ZrTa2C3 (P-3m1), neutral H interstitial, 36-atom cell, from the pure elements by PBEsol → E_f 0.87 eV
In₃As₂Sb (I-4m2), Ge on the Sb site, 1 in 5 by PBE (remark: doubtful) → net μ_spin per cell 0.492 μ_B, largest atomic spin magnetic moment 0.063 μ_B
(010)-oriented orthorhombic RuTe₂ surface, 9.6 Å film by PBEsol → calculated E_g 0.00 eV; vs experimental value: bulk RuTe2 (phase not stated): band gap = 0.25 eV
BaPt2S3 (P41212), Ca substituting for Ba, 1 in 4 by PBE → a-axis length 6.883 angstrom, c 12.26 angstrom, doped-site bond distance d_avg, averaged over the 8 nearest neighbours 3.470 angstrom, ΔV_atom/V_atom -1.134 %
fluorite-type CoSi2 (Fm-3m), (311) surface, 9.6 Å film by PBEsol → workfunction 4.96 eV; vs experimental value: CoSi2 (Fm-3m): work function = 4.4 eV (approximate mid-value of reported values)
CuAl₅ (Cmmm), Li on the Cu site, 1 in 6 by MACE-MPA-0 (machine-learned potential) → substitutional energy -0.10 eV
(110)-oriented PdNiGe₂ surface (Pmm2), 9.7 Å film by PBE → E_surf 0.63 J m-2
ordered Zr₀.₅Ti₀.₅O₂ (C2/m) by PBEsol → a-axis length 10.85 angstrom, lattice constant b 3.885 angstrom, c 7.768 angstrom, mass density 4.416 g cm⁻³, nearest-neighbor distance averaged over all atoms 1.962 angstrom, β (conventional cell) 111.1 deg; vs experimental value: Zr0.5Ti0.5O2 (orthorhombic, Pbcn): density = 5.15 g/cm³ (theoretical density from unit cell)